a single Mg adatom on bare InAs(110) by HSE06+D3(BJ)//r²SCAN+rVV10 (remark: the same calculation in r2SCAN+rVV10 missed its lab check on metal adatoms; the adatom is metastable, as it's lower once it enters or rearranges the surface) → Eb of the adatom relative to the free atom (negative = bound) -1.620 eV
initially adsorbate-free Al(110) slab with F added at an areal density of 17.8 nm⁻², recoil ejection of F from the surface, outermost surface F, 2-fold coordinated to Al, one run after a 10.02 eV kick straight out along the normal, lateral cell area 0.90 nm², 0 K by r²SCAN molecular dynamics (remark: the fragment may still share charge with the slab where its flight was stopped) → height gained by the fluorine atom after 5.48 fs 0.54 Å, height gained by the fluorine atom after 11.65 fs 1.07 Å, height gained by the fluorine atom after 17.64 fs 1.51 Å, height gained by the fluorine atom after 26.08 fs 2.05 Å, height gained by the fluorine atom after 36.04 fs 2.58 Å, height gained by the fluorine atom after 45.6 fs 3.02 Å
Si3H8(ads) → SiH3SiHSiH3(ads) + H(ads) on TaSi2(10-12) (Si termination, Br precoverage 7.9 nm⁻²), 1.53 nm² of surface per periodic cell by harmonic transition-state theory on rev-vdW-DF2 (remark: this method missed its lab check on clean surfaces' barriers; the surface itself rearranges; an adsorbed state may be short-lived; it may split as it lands; the layer has a lower arrangement that the search missed; the layer rearranges into a higher form than its reference, and a lower one may exist; may include a further rebuilding of the surface; only an estimate, as no saddle converged) → log10 of the rate constant of the forward reaction in s⁻¹ at 200 °C -7.4, log10 of the rate constant of the forward reaction in s⁻¹ at 300 °C -4.2, log10 of the rate constant of the forward reaction in s⁻¹ at 400 °C -1.8
Ni2Si (Pnma), interstitial Ti by RPBE on r²SCAN geometries (remark: not checked against measurements; it pushes an atom of Ni off its site) → solution energy of Ti relative to bulk Ti 2.49 eV
O vacancy with added N near the interface of monoclinic HfO2(001) on amorphous SiO2, within monoclinic HfO2, 2.5 Å away from interface no. 1 by HISS (remark: one site in one model; includes a wider rearrangement of the stack; not checked against measurements) → binding energy (positive if bound) relative to a free N atom (Fermi level at the VBM of monoclinic HfO2) 5.28 eV
surface reaction SiIOCH(CH3)2(ads) → SiOCH(CH3)2(ads) + I(ads) on C49-TiSi2(021) with Si termination (lattice parameters a < c < b) by rev-vdW-DF2 (remark: this method missed its lab check; the surface itself rearranges; no saddle, as the path falls straight to the products) → proposed-path barrier height above the adsorbed initial state 0.01 eV
amorphous In-Ga-Zn oxide (In:Ga:Zn = 2:1:1), In atom (neighbours O at 2.07, 2.10, 2.12, 2.21 and 2.22 Å; nearest metal Zn at 3.15 Å), defect-free, quenched sample 8 by r²SCAN (remark: not checked against measurements; a learned potential made the glass) → In 1s binding energy shift in the initial-state approximation, relative to the In mean in the pristine film -0.07 eV
Ti–N bond cleavage in Ti(OH)3-NHTi(OH)3 (a cluster model of an oxidized titanium nitride surface) by HF2⁻ in aqueous solution, with 3 extra explicit water molecules and 1 M etchant, route where the new group first attaches to the metal by PBE0-D3(BJ)/SMD//B3LYP-D4 (remark: this method missed its lab check; the change with temperature is unreliable; the metal has fewer neighbors than in many solids, so may react far more easily than its film; the metal may hold too few waters; ωB97M-V's barriers on metals are below measured ones; forms with a further bridge, which can be much lower, were left out) → log10 of the per-bond transition state theory rate in s⁻¹ at 80 °C in 1 M etchant 11.0
gaseous Mo(iPrCp)H2, name: dihydrido(isopropylcyclopentadienyl)molybdenum by G0W0@ωB97X-D3(BJ)//ωB97X-D3(BJ) (remark: not checked against measurements) → electron binding energy of occupied level 7, numbered downward from the highest with degenerate levels taken together 9.8 eV, electron binding energy of occupied level 8, numbered downward from the highest with degenerate levels taken together 9.8 eV, electron binding energy of occupied level 9, numbered downward from the highest with degenerate levels taken together 10.3 eV, electron binding energy of occupied level 10, numbered downward from the highest with degenerate levels taken together 10.3 eV, electron binding energy of occupied level 11, numbered downward from the highest with degenerate levels taken together 10.8 eV, electron binding energy of occupied level 12, numbered downward from the highest with degenerate levels taken together 12.2 eV
AlCl2F* → AlClF* + Cl* step on Al-terminated D0₂₃-ZrAl3(110) by rev-vdW-DF2 → dTS(Al-Cl), breaking bond 2.99 Å, absolute value of the transition-state imaginary frequency, frozen slab 84 cm-1, q_ads(TS), net Bader charge -1.43 e, ΔZPE‡ (forward) -0.01 eV
alpha-AlF3 (01-12), 6-fold coordinated site, reaction Al(THF)* + 3 F* → Al vacancy + AlF3(THF)(g) at a top Al atom (originally bonded to 6 F), simulation cell with a 1.92 nm² cross-section parallel to the surface by r²SCAN+rVV10 (remark: not checked against measurements; a state may be metastable) → energy required for desorption of the etch product 5.81 eV
AlSb (F-43m), Ge substituting for Al at the Sb core of a 30° Shockley partial, Burgers vector 1/6⟨112⟩, line along ⟨110⟩, glide plane (111), core structure: glide set, with its core atoms paired along the line, one defect per 17.5 Å of line by dielectric-dependent r²SCAN hybrid on r²SCAN geometries (remark: the same calculation in r2SCAN missed its lab check in Si; the core shifts or is rebuilt, so it depends on the defects' spacing; includes the potential of a charged line, which depends on the cell) → defect–dislocation interaction energy at EF = Eg/2 above the VBM, attraction counted as positive, charge -1 at the core and +1 in bulk 0.36 eV
In-Zn-O in the amorphous phase (In:Zn at. ratio 2:1), In atom (bonded to 5 O; 3.95 Å from the defect) at interstitial H (charge -1; as H on metal; nearest metals Zn at 1.7 Å, In at 2.1 Å, In at 2.2 Å, In at 3.0 Å and In at 3.0 Å) by r²SCAN (remark: not checked against measurements; a learned potential made the glass; usually not the lowest form at this charge; without the cell's charged background, about 0.2 eV higher per unit of positive charge; with the core hole its sign may differ) → In 1s binding energy shift in the initial-state approximation, relative to the In mean in the pristine film -0.07 eV, initial-state In 1s core-level binding energy shift relative to the same atom in the defect-free structure -0.04 eV
BH3* → BH2* + H* on Rh(111) with 1.3 hfac ligands per nm² preadsorbed, 1.57 nm² cell, hfac: hexafluoroacetylacetonate by harmonic transition-state theory on rev-vdW-DF2 (remark: this method missed its lab check on clean surfaces' barriers; any barrier to entering the layer is left out) → base-10 logarithm of the reaction probability per incident gas molecule at 300 °C, if not blocked by the layer 0.0
amorphous silicon oxyfluoride (SiOF) whose F atomic fraction is 7% (represented by Si36F8O68), reaction Si-F + H2S → Si-SH + HF of one molecule with one Si-F bond, single representative bond, r = 1.58 Å, attacked Si: r(Si-F) = 1.58 Å, r(Si-O) = 1.60/1.62/1.62 Å, leaving F: bound to 1 Si by PBE0-D3(BJ) on r²SCAN+rVV10 geometries (remark: the glass is a bond-switching model) → computed HOMO–LUMO gap at Γ of the initial molecule-free cell 8.41 eV, computed band gap Eg of the simulation cell (Γ point, pre-reactive complex) 6.13 eV, computed gamma-point energy gap of the simulation cell at the TS geometry 7.78 eV, computed Eg (supercell, Γ, product state) 6.67 eV
In-Zn-O in the amorphous phase (In:Zn at. ratio 1:2), Zn atom (bonded to 4 O; 3.42 Å from the defect) at interstitial H (charge -1; as H on metal; nearest metals Zn at 1.6 Å, Zn at 1.9 Å, In at 2.2 Å, Zn at 3.0 Å and In at 3.4 Å) by r²SCAN (remark: not checked against measurements; a learned potential made the glass; usually not the lowest form at this charge; without the cell's charged background, about 0.2 eV higher per unit of positive charge; with the core hole its sign may differ) → Zn 1s binding energy shift in the initial-state approximation, relative to the Zn mean in the pristine film 0.10 eV, initial-state Zn 1s core-level binding energy shift relative to the same atom in the defect-free structure 0.08 eV